{"formula": "polar orthorhombic (Pca21) ZrO2 with Bi on 18.8% of the cation sites and compensating vacancies on 4.69% of the O sites", "case": "no applied stress, random alloy modelled by one Zr26Bi6O61 SQS, single-domain, axis convention: 1 the longest axis, 3 parallel to P on the fluorite-referenced branch", "xc": "r2SCAN+rVV10", "remark": "not checked against measurements; a more distorted form of the stress-free polar phase is lower", "stress-form piezoelectric constant (e33) [C/m2]": -1.19, "stress-form piezoelectric constant (e31) [C/m2]": -1.85, "stress-form piezoelectric constant (e32) [C/m2]": -2.09, "stress-form piezoelectric constant (e15) [C/m2]": -0.43, "stress-form piezoelectric constant (e24) [C/m2]": 0.47}
{"formula": "wurtzite Al0.75Sc0.25N with C on 2.08% of the anion sites and O on 2.08% of the anion sites", "case": "stress-free, one quasi-random Al36Sc12CN46O cell, single domain", "xc": "DFT (LDA)", "remark": "not checked against measurements", "stress-form piezoelectric constant (e33) [C/m2]": 2.66, "stress-form piezoelectric constant (e31) [C/m2]": -0.82, "stress-form piezoelectric constant (e15) [C/m2]": -0.28, "e31,f [C/m2]": -2.44}
{"formula": "HfO2 (Pca2₁) doped with Si at 6.25% of the cation sublattice", "case": "film orientation (111), biaxial strain -1%, alloy model: one Hf30Si2O64 SQS, domain state: single, tensor axes: 1 = long axis, 3 = P direction from the fluorite reference", "xc": "DFT-PBEsol", "remark": "not checked against measurements", "stress-form piezoelectric constant (e33) [C/m2]": -1.60, "stress-form piezoelectric constant (e31) [C/m2]": -1.90, "stress-form piezoelectric constant (e32) [C/m2]": -1.29, "stress-form piezoelectric constant (e15) [C/m2]": -0.33, "stress-form piezoelectric constant (e24) [C/m2]": 0.94}
{"formula": "Hf0.5Zr0.5O2 (Pca2₁) doped with Ti at 18.8% of the cation sublattice", "case": "no applied stress, random alloy modelled by one Hf13Zr13Ti6O64 SQS, single-domain, axis convention: 1 the longest axis, 3 parallel to P on the fluorite-referenced branch", "xc": "DFT-HSE06", "remark": "not checked against measurements", "stress-form piezoelectric constant (e33) [C/m2]": -2.58, "stress-form piezoelectric constant (e31) [C/m2]": -4.96, "stress-form piezoelectric constant (e32) [C/m2]": -2.75, "stress-form piezoelectric constant (e15) [C/m2]": -0.98, "stress-form piezoelectric constant (e24) [C/m2]": 0.32}
{"formula": "polar orthorhombic (Pca21) HfO2 with Gd on 12.5% of the cation sites and compensating vacancies on 3.12% of the O sites", "case": "film orientation (001), biaxial strain -2%, alloy model: one Hf28Gd4O62 SQS, domain state: single, tensor axes: 1 = long axis, 3 = P direction from the fluorite reference", "xc": "DFT-PBEsol", "remark": "not checked against measurements; functionals disagree widely", "stress-form piezoelectric constant (e33) [C/m2]": -0.43}
{"formula": "wurtzite Al0.67Sc0.33N with Zn on 8.33% of the cation sites and Ti on 8.33% of the cation sites", "case": "stress-free, one quasi-random Al24Sc16Ti4Zn4N48 cell, single domain", "xc": "r2SCAN+rVV10", "remark": "not checked against measurements; functionals disagree widely", "stress-form piezoelectric constant (e33) [C/m2]": 3.06}
{"formula": "Sc-doped wurtzite GaN with Sc on 33.3% of cation sites", "case": "(0001) growth plane, -2% biaxial strain, one quasi-random Ga32Sc16N48 simulation cell, free of domain walls", "xc": "DFT (LDA)", "remark": "not checked against measurements", "stress-form piezoelectric constant (e33) [C/m2]": 1.14, "stress-form piezoelectric constant (e31) [C/m2]": -0.65, "stress-form piezoelectric constant (e15) [C/m2]": -0.40, "e31,f [C/m2]": -1.20}
{"formula": "HfO2 (Pca2₁) doped with Ti at 3.12% of the cation sublattice", "case": "no applied stress, random alloy modelled by one Hf31TiO64 SQS, single-domain, axis convention: 1 the longest axis, 3 parallel to P on the fluorite-referenced branch", "xc": "DFT-PBEsol", "remark": "not checked against measurements", "stress-form piezoelectric constant (e33) [C/m2]": -1.40, "stress-form piezoelectric constant (e31) [C/m2]": -1.80, "stress-form piezoelectric constant (e32) [C/m2]": -1.54, "stress-form piezoelectric constant (e15) [C/m2]": -0.30, "stress-form piezoelectric constant (e24) [C/m2]": 0.70}
{"formula": "Hf0.5Zr0.5O2:(Ta,N) in the polar Pca2₁ phase, 3.12% cation-site Ta and 1.56% anion-site N", "case": "no applied stress, random alloy modelled by one Zr16Hf15TaO63N SQS, single-domain, axis convention: 1 the longest axis, 3 parallel to P on the fluorite-referenced branch", "xc": "DFT (LDA)", "remark": "not checked against measurements", "stress-form piezoelectric constant (e33) [C/m2]": -1.56, "stress-form piezoelectric constant (e31) [C/m2]": -1.30, "stress-form piezoelectric constant (e32) [C/m2]": -1.54, "stress-form piezoelectric constant (e15) [C/m2]": -0.20, "stress-form piezoelectric constant (e24) [C/m2]": 0.77}
{"formula": "wurtzite AlN alloyed with Mg and V at 25% and 12.5% of the cation sites, respectively", "case": "fully relaxed, single Al30Mg12V6N48 SQS, single domain", "xc": "DFT (LDA)", "remark": "not checked against measurements; the gap is narrow, which makes responses unsure", "stress-form piezoelectric constant (e33) [C/m2]": 1.97, "stress-form piezoelectric constant (e31) [C/m2]": -0.62, "stress-form piezoelectric constant (e15) [C/m2]": -0.25, "e31,f [C/m2]": -1.62}
{"formula": "wurtzite AlN with Er on 41.7% of the cation sites", "case": "stress-free, one quasi-random Al28Er20N48 cell, single domain", "xc": "DFT-r2SCAN", "remark": "not checked against measurements", "stress-form piezoelectric constant (e33) [C/m2]": 2.14, "stress-form piezoelectric constant (e31) [C/m2]": -0.71, "stress-form piezoelectric constant (e15) [C/m2]": -0.33, "e31,f [C/m2]": -2.02}
{"formula": "wurtzite AlN with La on 8.33% of the cation sites", "case": "(0001) film at +2% biaxial strain, one quasi-random Al44La4N48 cell, single domain", "xc": "DFT-r2SCAN", "remark": "not checked against measurements", "stress-form piezoelectric constant (e33) [C/m2]": 1.86, "stress-form piezoelectric constant (e31) [C/m2]": -0.45, "stress-form piezoelectric constant (e15) [C/m2]": -0.28, "e31,f [C/m2]": -1.10}
{"formula": "polar o-phase (Pca21) HfO2 containing uncompensated O vacancies at a site concentration of 1.56%", "case": "single-domain (111)-oriented film, +2% biaxial strain, Hf32O63 supercell, axis 1 along the long axis, axis 3 along the polarization referenced to fluorite", "xc": "DFT-r2SCAN", "remark": "not checked against measurements", "stress-form piezoelectric constant (e33) [C/m2]": -1.54, "stress-form piezoelectric constant (e31) [C/m2]": -2.80, "stress-form piezoelectric constant (e32) [C/m2]": -1.73, "stress-form piezoelectric constant (e15) [C/m2]": -0.50, "stress-form piezoelectric constant (e24) [C/m2]": 0.60}
{"formula": "wurtzite AlN alloyed with Be and Zr at 16.7% and 16.7% of the cation sites, respectively", "case": "fully relaxed, single Al32Be8Zr8N48 SQS, single domain", "xc": "DFT (LDA)", "remark": "not checked against measurements", "stress-form piezoelectric constant (e33) [C/m2]": 2.47, "stress-form piezoelectric constant (e31) [C/m2]": -0.57, "stress-form piezoelectric constant (e15) [C/m2]": -0.24, "e31,f [C/m2]": -1.86}
{"formula": "wurtzite GaN alloyed with Be and Hf at 12.5% and 12.5% of the cation sites, respectively", "case": "fully relaxed, single Ga36Be6Hf6N48 SQS, single domain", "xc": "DFT-PBEsol", "remark": "not checked against measurements", "stress-form piezoelectric constant (e33) [C/m2]": 1.83, "stress-form piezoelectric constant (e31) [C/m2]": -0.59, "stress-form piezoelectric constant (e15) [C/m2]": -0.23, "e31,f [C/m2]": -1.37}
{"formula": "wurtzite Al0.75Sc0.25N in which Be replaces 6.25% of the cations and 2.08% of the N sites are left vacant for charge compensation", "case": "fully relaxed, single Al33Sc12Be3N47 SQS, single domain", "xc": "DFT-r2SCAN", "remark": "not checked against measurements", "stress-form piezoelectric constant (e33) [C/m2]": 2.02, "stress-form piezoelectric constant (e31) [C/m2]": -0.56, "stress-form piezoelectric constant (e15) [C/m2]": -0.22, "e31,f [C/m2]": -1.53}
{"formula": "wurtzite GaN alloyed with Be and Sn at 8.33% and 8.33% of the cation sites, respectively", "case": "fully relaxed, single Ga40Be4Sn4N48 SQS, single domain", "xc": "DFT-r2SCAN", "remark": "not checked against measurements", "stress-form piezoelectric constant (e33) [C/m2]": 0.74, "stress-form piezoelectric constant (e31) [C/m2]": -0.41, "stress-form piezoelectric constant (e15) [C/m2]": -0.27, "e31,f [C/m2]": -0.59}
{"formula": "La- and Ta-codoped o-ZrO2 (Pca2₁), La at 6.25% and Ta at 6.25% of the cation sublattice", "case": "film orientation (001), biaxial strain +2%, alloy model: one Zr28La2Ta2O64 SQS, domain state: single, tensor axes: 1 = long axis, 3 = P direction from the fluorite reference", "xc": "DFT-r2SCAN", "remark": "not checked against measurements", "stress-form piezoelectric constant (e33) [C/m2]": -2.76, "stress-form piezoelectric constant (e31) [C/m2]": -4.84, "stress-form piezoelectric constant (e32) [C/m2]": -2.87, "stress-form piezoelectric constant (e15) [C/m2]": -0.79, "stress-form piezoelectric constant (e24) [C/m2]": 0.43}
{"formula": "Y- and Ta-codoped o-ZrO2 (Pca2₁), Y at 3.12% and Ta at 3.12% of the cation sublattice", "case": "no applied stress, random alloy modelled by one Zr30YTaO64 SQS, single-domain, axis convention: 1 the longest axis, 3 parallel to P on the fluorite-referenced branch", "xc": "r2SCAN+rVV10", "remark": "not checked against measurements", "stress-form piezoelectric constant (e33) [C/m2]": -1.69, "stress-form piezoelectric constant (e31) [C/m2]": -1.77, "stress-form piezoelectric constant (e32) [C/m2]": -1.90, "stress-form piezoelectric constant (e15) [C/m2]": -0.26, "stress-form piezoelectric constant (e24) [C/m2]": 0.74}
{"formula": "polar orthorhombic (Pca21) ZrO2 with Mg on 6.25% of the cation sites and compensating vacancies on 3.12% of the O sites", "case": "film orientation (111), biaxial strain 0%, alloy model: one Zr30Mg2O62 SQS, domain state: single, tensor axes: 1 = long axis, 3 = P direction from the fluorite reference", "xc": "r2SCAN+rVV10", "remark": "not checked against measurements", "stress-form piezoelectric constant (e33) [C/m2]": -0.40, "stress-form piezoelectric constant (e31) [C/m2]": 1.13, "stress-form piezoelectric constant (e32) [C/m2]": -1.67, "stress-form piezoelectric constant (e15) [C/m2]": 0.11, "stress-form piezoelectric constant (e24) [C/m2]": 1.01}
{"formula": "polar orthorhombic (Pca21) ZrO2 with La on 6.25% of the cation sites, Ga on 6.25% of the cation sites and compensating vacancies on 3.12% of the O sites", "case": "stress-free, one quasi-random Zr28La2Ga2O62 cell, single domain, axis 1 the long one and 3 along the polarization as counted from fluorite", "xc": "DFT-HSE06", "remark": "not checked against measurements; the polar phase is strongly distorted", "stress-form piezoelectric constant (e33) [C/m2]": -0.86, "stress-form piezoelectric constant (e31) [C/m2]": -0.42, "stress-form piezoelectric constant (e32) [C/m2]": -1.71, "stress-form piezoelectric constant (e15) [C/m2]": -0.11, "stress-form piezoelectric constant (e24) [C/m2]": 0.82}
{"formula": "polar orthorhombic (Pca21) Hf0.5Zr0.5O2 with Sr on 6.25% of the cation sites and compensating vacancies on 3.12% of the O sites", "case": "(111) film at -2% biaxial strain, one quasi-random Hf15Zr15Sr2O62 cell, single domain, axis 1 the long one and 3 along the polarization as counted from fluorite", "xc": "DFT (LDA)", "remark": "not checked against measurements", "stress-form piezoelectric constant (e33) [C/m2]": -1.77, "stress-form piezoelectric constant (e31) [C/m2]": 0.22, "stress-form piezoelectric constant (e32) [C/m2]": -1.91, "stress-form piezoelectric constant (e15) [C/m2]": 0.42, "stress-form piezoelectric constant (e24) [C/m2]": 0.77}
{"formula": "wurtzite AlN with Sc on 16.7% of the cation sites", "case": "(0001) film at +3% biaxial strain, one quasi-random Al40Sc8N48 cell, single domain", "xc": "DFT (LDA)", "remark": "not checked against measurements", "stress-form piezoelectric constant (e33) [C/m2]": 3.22, "stress-form piezoelectric constant (e31) [C/m2]": -0.67, "stress-form piezoelectric constant (e15) [C/m2]": -0.13, "e31,f [C/m2]": -2.93}
{"formula": "Gd–Ge co-doped polar o-phase Hf0.5Zr0.5O2 (Pca2_1) with Gd on 12.5% and Ge on 6.25% of cation sites, compensated by vacancies on 3.12% of O sites", "case": "no applied stress, random alloy modelled by one Hf13Zr13Gd4Ge2O62 SQS, single-domain, axis convention: 1 the longest axis, 3 parallel to P on the fluorite-referenced branch", "xc": "DFT-r2SCAN", "remark": "not checked against measurements", "stress-form piezoelectric constant (e33) [C/m2]": -0.55, "stress-form piezoelectric constant (e31) [C/m2]": -0.34, "stress-form piezoelectric constant (e32) [C/m2]": -0.69, "stress-form piezoelectric constant (e15) [C/m2]": 0.24, "stress-form piezoelectric constant (e24) [C/m2]": 0.96}